Computed values

| compound | case | method | remark | mean bond length in cation plane 7 from the higher-E_vac surface [angstrom] | mean bond length in cation plane 8 from the higher-E_vac surface [angstrom] |
|---|---|---|---|---|---|
| free-standing (112) slab of tetragonal (P42/nmc) Hf0.5Zr0.5O2 with 8 cation layers | indices in the a, b, c = 3.6, 3.6, 5.2 Å setting, Hf/Zr alternating plane by plane, after adsorption of 5 H2O per side per 37 Å² cell | r2SCAN+rVV10 | not checked against measurements; it may have no barrier to the lower form; some molecules are loosely bound and turn easily; sensitive to the arrangement of H; only metastable | 2.121 | 2.132 |